DFT results

a hexagonal wurtzite Ga0.67Sc0.33N(0001) slab between the Ta-terminated (111) surfaces of two TaC electrodes shorted together (film thickness 8 cation planes, less abundant cation ordered in zigzag chains, rock-salt-structured TaC strained in-plane to match the film, atomically sharp interfaces, single-domain state) was studied in RPBE on r2SCAN+rVV10 geometries (remark: the same calculation in r2SCAN+rVV10 missed its lab check; includes any change in the interface's bonding), where its Δφ_Bn on switching P from pointing toward the electrode to pointing away from it equals 0.77 eV.
A C_Te center in cubic zinc telluride (-2 charge state, 1 × 10²⁰ defects per cm³, excluding phonon scattering by free carriers) was studied in HSE06 (partly with r2SCAN force constants) + T-matrix and Boltzmann transport (remark: the same calculation in r2SCAN missed its lab check on dopants that give free carriers; the defect's scattering is probably a little low), where its mean phonon scattering rate at 0.5 THz due solely to defect-induced IFC changes equals 0.11 ns⁻¹, its mean phonon scattering rate at 1 THz due solely to defect-induced IFC changes equals 2.5 ns⁻¹, its mean phonon scattering rate at 1.5 THz due solely to defect-induced IFC changes equals 38 ns⁻¹ and its mean phonon scattering rate at 2 THz due solely to defect-induced IFC changes equals 95 ns⁻¹.
Within ωB97M-V//r2SCAN+rVV10, the reaction Hf* + en(g) → Hf(en)* (en = ethylenediamine) at a top Hf atom (originally bonded to 6 F; already out on the surface, 6.3 Å from its lattice site) on fluorinated monoclinic HfO2(-111), with 18.3 F per nm² (in a rebuilt form of the surface, 1.31 nm² cell) (remark: not checked against measurements; includes a rearrangement of the surface; the surface has many rebuilt forms, and lower ones may exist; the surface is metastable, as it has a lower form) is found to have a reaction energy of the ligand uptake step of -3.11 eV.
Within HSE06 on r2SCAN geometries, an In atom (bonded to 5 O; 2.48 Å from the defect) at interstitial H (charge -1; as a hydroxyl; nearest metals In at 2.5 Å, Zn at 2.7 Å, Zn at 2.7 Å, In at 3.6 Å and Ga at 3.6 Å) in amorphous InGaZnO4 with a low mass density of 4.75 g cm⁻³ (remark: such values missed their lab check, which had only other elements; a learned potential made the glass; metals trap two of the electrons, and in HSE06 such forms are almost never as stable as charge +1) is found to have a ¹¹⁵In NMR quadrupolar coupling parameter C_Q of 173 MHz.
Within DFT-HSE06, interstitial O near the interface of SiO2 on the polar faces of Al0.25Ga0.75N (0.3 Å into the amorphous SiO2 from interface 2, the N face, (000-1), of Al0.25Ga0.75N against SiO2, bonded to 1 Ga + 1 O + 1 Si at charge +2, bonded to 1 Ga + 1 Si at charge -2, Fermi level at the VBM of Al0.25Ga0.75N, against O2 molecules) (remark: one site in one model; not converged with the cell's size; an unsure charge correction; its depth differs with its charge; not checked against measurements) is found to have a defect formation energy in charge state -2 of 4.67 eV.
Within LAK + defect scattering theory, the (O_i + V_Ti) complex in orthorhombic Al2Ti (Cmmm) (a < b setting) (remark: not checked against measurements) is found to have an isotropic average of the dilute-limit defect resistivity per at.% of 57.3 μΩ cm per at.%.
Within r2SCAN+rVV10, rutile TiO2 codoped with 1 Zn_Ti and 2 Ta_Ti per 16 f.u. (most stable ordering identified (Cm), optimized at zero stress) (remark: not checked against measurements; the rutile cell can't hold a distortion that may lower it) is found to have a maximum O displacement from the ideal position of 0.12 Å.
Within DFT-HSE06, Ca on Zr's site next to Cl on O's site in monoclinic ZrO2 (P21/c) (in its lowest form at each charge) (remark: the supercell may bias an open shell's anisotropy; unreliable, as a carrier is only weakly bound; not checked against measurements) is found to have a ΔE^f (q = -2, E_F = E_v, hydrostatic, ΔV/V_0 = -1.5%) of 249 meV, a ΔE^f (q = -2, E_F = E_v, hydrostatic, ΔV/V_0 = +1.5%) of -251 meV, a strain-induced shift in formation energy under -2% in-plane biaxial strain on (001), q = -2, E_F = E_VBM of 1059 meV, a strain-induced shift in formation energy under +2% in-plane biaxial strain on (001), q = -2, E_F = E_VBM of -858 meV, a ΔE^f (q = -2, E_F = E_v, σ ∥ [100], ε = -1%) of 133 meV and a ΔE^f (q = -2, E_F = E_v, σ ∥ [100], ε = +1%) of -141 meV.
Zr(NEtMe)4 adsorbed on fluorinated rutile SnO2(110), with 4.7 terminal F and 4.7 bridging F per nm² (coverage 0.58 per nm², intact) was studied in r2SCAN+rVV10 (remark: a lower structure may have been missed; at best metastable, as a reacted form is lower in r2SCAN+rVV10), where its Bader net charge on the adsorbed molecule or its fragments equals 1.80 e, its ΔE_vac on adsorption equals -3.65 eV and its absolute value of the Hirshfeld magnetic moment on the adsorbate equals 1.94 μB.
Within PBEsol on rescaled r2SCAN geometries, S bound to the Al vacancy in tetragonal TiAlN2 (I4_1/amd) (S coordinated to 2 N, one Ti atom shifted from its own site onto the Al sublattice) (remark: not checked against measurements; the small cell strains the interstitial, raising its energy; the lone vacancy reconstructs, with one Ti atom moved from its own site to a site of Al) is found to have a ZPE-uncorrected E_bind(S_i–vacancy) with attraction taken as positive of 1.43 eV and a zero-point-corrected vacancy binding energy E_bind of interstitial S (ZPE from r2SCAN, positive when binding is favorable) of 1.43 eV.
Within DD-r2SCAN + one-dimensional multiphonon theory with HSE06 coupling, Zr on Y's site in cubic Y2O3 (Ia-3) (on the Y site with 6 O neighbours at a mean 2.28 Å, net spin 1 μB at charge 0 and 0 μB at charge -1, in a metastable form at charge -1) (remark: a lower electronic state was found; such values missed their lab check badly, and real capture can be far faster) is found to have an electron-capture cross section of the 0 charge state at 300 K, direct multiphonon process of 3.6e-15 cm².
Within RPBE, bulk diffusion of H in W (remark: the same calculation in r2SCAN missed its lab check) is found to have an energy barrier for interstitial H migration of 0.20 eV.